single Ir adatom on Ru(0001) with both in-plane lattice constants reduced by 3% | r2SCAN+rVV10 (remark: not checked against measurements) | hopping barrier along the easiest diffusion direction: 0.397 eV